## Rb2NbCl6 (Fm-3m), (111) surface, 17.2 Å film
PBEsol+DMFT results
computed band gap: 0.00 eV

## Ca3RhIn3Ge2, (10-10) film, about 13 Å thick (on the ordered crystal's own axes), with Ba for the outermost Ca
r2SCAN results
computed band gap: 0.00 eV